First-principles data

Formula  Space group  Method  Result
RhNiTi4  #123  DFT-r2SCAN  absorption of a small sphere in water (400 to 700 nm) 13 μm²/μm³; absorption of a small sphere in water (700 to 1350 nm) 4.0 μm²/μm³
BaSnSeS  P63mc  r²SCAN+rVV10 shifted to the HSE06 gap  calculated onset above band gap 0.32 eV; onset of direct absorption at 10 per μm 1.80 eV; direct absorption at 589 nm 26 per μm; efficiency of an ideal solar cell 0.5 μm thick by direct absorption 23.3 %
Mo2PrCsO8  #49  DFT-r2SCAN  mean Bader basin volume (Cs) 37.4 Å³; mean Bader basin volume (Pr) 16.6 Å³; mean Bader basin volume (Mo) 10.3 Å³; mean Bader basin volume (O) 16.4 Å³
Pd4Ge  #2  DFT-r2SCAN  mean Bader charge (Pd) -0.14 e; mean Bader charge (Ge) 0.58 e
MnH2CPO6  #12  DFT-HSE06  calculated least direct gap 4.54 eV
AuAg2GeTe4  #121  r²SCAN+rVV10  mean interband ε2 from 800 to 2500 nm 10
TaPd8Au2  C2/m  DFT-r2SCAN  plasma frequency 3.39 eV; rms Fermi velocity 4.83 ×10⁵ m/s; resistivity times mean free path 23.3 ×10⁻¹⁶ Ω m²; lowest plasma frequency 2.77 eV; highest plasma frequency 4.06 eV; resistivity times mean free path along best axis 17.4 ×10⁻¹⁶ Ω m²
UMgCa2S6  #14  DFT-r2SCAN  electrons per atom (filled shells, U 6d) 3.0; electrons per atom (filled shells, U 5f) 2.8; band centre from the valence band top (filled shells, U 5f) -1.09 eV; electrons per atom (filled shells, S 3p) 4.8; band centre from the valence band top (filled shells, S 3p) -1.64 eV